## Hf₃Zr₃CN₅ [P3m1]
DFT-PBEsol results
electronic density of states near the Fermi level (within about 0.4 eV): 0.279 states/eV per atom

## CdGeN₂, (010) surface slab, about 14 Å thick, orientation given in the ordered crystal's axes, with zinc in place of the outermost cadmium
vdW-DF3-opt2 results
IP: 6.37 eV

## TaNb15 [Cmmm], neutral Nb vacancy (site 5 of 7), 32-atom cell, Nb-rich
r2SCAN+SOC results
remark: doubtful: it includes the strain energy of another functional's geometry
energy of formation: 3.06 eV

## ordered Cd₀.₆Zn₀.₄Te₀.₈Se₀.₂ [Cm]
PET-MAD-S 1.6 (machine-learned potential) results
bulk modulus: 43 GPa